clean Ge(111)-2×2 with adatoms, reaction AlCl3(g) → AlCl2* + Cl* (dissociative adsorption; AlCl2 goes to the Ge rest atom and Cl to the Ge adatom) at an adatom and the nearest rest atom (bare Ge and bare Ge), 1.66 nm² cell by r2SCAN+rVV10 (remark: the saddle may be that of another motion) => R(Al-Ge) in the transition-state geometry, new bond 2.44 angstrom, R(Cl-Ge) in the transition-state geometry, new bond 2.21 angstrom, R(Al-Cl) in the transition-state geometry, bond broken 3.87 angstrom, lower limit of the transition-state imaginary frequency 25 cm^-1